Computed values

crystal & case & method & remark & result \\
\hline
amorphous InGaZnO4 & Zn atom (bonded to 4 O; to 5 O without the defect; 2.42 Å from the defect) at an O vacancy holding one H (charge -1; as H on metal; the missing O was bonded to 1 In, 2 Ga and 1 Zn; nearest metals Ga at 1.8 Å, Ga at 2.1 Å, In at 2.3 Å, Zn at 2.4 Å and In at 3.7 Å) & HSE06 on r2SCAN geometries & such values missed their lab check; a learned potential made the glass; metals trap two of the electrons, and in HSE06 such forms are almost never as stable as charge +1 & ⁶⁷Zn NMR quadrupolar coupling parameter C_Q 21.5 MHz \\
a-InGaZnO (In:Ga:Zn = 1:3:6) & Zn atom (bonded to 4 O; 3.03 Å from the defect) at an O vacancy (charge 0; the missing O was bonded to 2 Ga and 1 Zn; nearest metals Ga at 1.3 Å, Ga at 1.3 Å, Zn at 3.0 Å, Zn at 3.0 Å and Zn at 3.5 Å) & LAK on r2SCAN geometries & such values missed their lab check; a learned potential made the glass; includes a lasting rearrangement of the glass; the sign means little, as η is near 1 & ⁶⁷Zn NMR quadrupolar coupling parameter C_Q -16.2 MHz \\
a-InGaZnO (In:Ga:Zn = 2:1:2) & Zn atom (bonded to 4 O at 1.92 to 2.03 Å), no defects, quench #1 & LAK on r2SCAN geometries & such values missed their lab check; a learned potential made the glass & ⁶⁷Zn NMR quadrupolar coupling parameter C_Q -19.9 MHz \\
amorphous In-Zn oxide (In:Zn = 1:3) & Zn atom (bonded to 4 O; to 5 O without the defect; 3.01 Å from the defect) at interstitial H (charge -1; as H on metal; nearest metals Zn at 1.7 Å, Zn at 1.7 Å, In at 2.6 Å, Zn at 2.8 Å and Zn at 3.0 Å) & HSE06 on r2SCAN geometries & such values missed their lab check; a learned potential made the glass; usually not the lowest form at this charge; includes a lasting rearrangement of the glass & ⁶⁷Zn NMR quadrupolar coupling parameter C_Q 30.7 MHz \\
amorphous In-Zn oxide (In:Zn = 1:2) & Zn atom (bonded to 4 O at 1.96 to 2.03 Å), defect-free, quenched sample 2 & HSE06 on r2SCAN geometries & such values missed their lab check; a learned potential made the glass & ⁶⁷Zn NMR quadrupolar coupling parameter C_Q -10.6 MHz \\
a-InGaZnO (In:Ga:Zn = 3:1:2) & Zn atom (bonded to 4 O; 2.24 Å from the defect) at interstitial H (charge +1; as a hydroxyl; nearest metals Zn at 2.2 Å, Ga at 2.5 Å, Ga at 2.8 Å, Zn at 2.8 Å and In at 3.0 Å) & LAK on r2SCAN geometries & such values missed their lab check; a learned potential made the glass; the sign means little, as η is near 1 & ⁶⁷Zn NMR quadrupolar coupling parameter C_Q 19.3 MHz \\
a-InGaZnO (In:Ga:Zn = 1:1:4) & Zn atom (bonded to 5 O; 2.99 Å from the defect) at interstitial H (charge -1; as a hydroxyl; nearest metals Zn at 2.5 Å, In at 2.5 Å, Zn at 2.6 Å, Zn at 2.6 Å and In at 2.7 Å) & DFT (r2SCAN) & such values missed their lab check; a learned potential made the glass; it may ionize in a larger cell; metals trap two of the electrons, and in HSE06 such forms are almost never as stable as charge +1; includes a lasting rearrangement of the glass; the sign means little, as η is near 1 & ⁶⁷Zn NMR quadrupolar coupling parameter C_Q 20.7 MHz; EFG asymmetry parameter η 0.96 \\
amorphous Ga-Zn-O with Ga:Zn = 1:5 & Zn atom (bonded to 4 O; 2.88 Å from the defect) at an O vacancy holding two H (charge 0; as two H on metals; the missing O was bonded to 4 Zn; nearest metals Zn at 1.7 Å, Zn at 1.8 Å, Zn at 2.8 Å, Zn at 2.9 Å and Zn at 3.7 Å) & HSE06 on r2SCAN geometries & such values missed their lab check; a learned potential made the glass & ⁶⁷Zn NMR quadrupolar coupling parameter C_Q 38.4 MHz \\
a-InGaZnO (In:Ga:Zn = 2:1:1) & Zn atom (bonded to 5 O; 2.59 Å from the defect) at interstitial H (charge +1; as a hydroxyl; nearest metals Zn at 2.4 Å, In at 2.6 Å, Zn at 2.6 Å, Ga at 2.7 Å and In at 2.8 Å) & HSE06 on r2SCAN geometries & such values missed their lab check; a learned potential made the glass; includes a lasting rearrangement of the glass & ⁶⁷Zn NMR quadrupolar coupling parameter C_Q 7.8 MHz \\
a-InGaZnO (In:Ga:Zn = 1:1:2) & Zn atom (bonded to 4 O; 2.59 Å from the defect) (the lower in coupling of 2 such) at interstitial H (charge -1; as a hydroxyl; nearest metals Zn at 2.6 Å, Zn at 2.6 Å, Ga at 2.6 Å, Ga at 2.6 Å and In at 2.9 Å) & DFT (r2SCAN) & such values missed their lab check; a learned potential made the glass; metals trap two of the electrons, and in HSE06 such forms are almost never as stable as charge +1; includes a lasting rearrangement of the glass; the sign means little, as η is near 1 & ⁶⁷Zn NMR quadrupolar coupling parameter C_Q -23.4 MHz; EFG asymmetry parameter η 0.96 \\